- orthorhombic O3SmV (space group Pnma, #62): r²SCAN+U+rVV10 theoretical density 7.18 g cm⁻³, decomposition energy (negative if stable) -109 meV/atom; vs experiment: density = 7.03 g/cm³ (perovskite, from unit-cell volume)
- trigonal CuSe2Tm (space group P3m1, #156): r²SCAN+rVV10 incompressibility 75 GPa
- tetragonal BrOTb (space group P4/nmm, #129): r2SCAN meta-GGA E_form -3.3 eV atom⁻¹
- MgHfO3 (space group R-3), (0001) surface: r2SCAN meta-GGA surface energy γ 1.1 J m⁻²